Simulation summary

monoclinic ZrO2 (P21/c, no. 14), chromium-for-zirconium substitution, charge +1, spin 1/2, about C1 symmetry, nucleus: Zr with 7 O at 2.03 to 2.30 Å, 3.13 Å from the atom with the most spin by PBEsol on HSE06 geometries (remark: not checked against measurements) => ⁹¹Zr quadrupole coupling constant CQ -22.6 MHz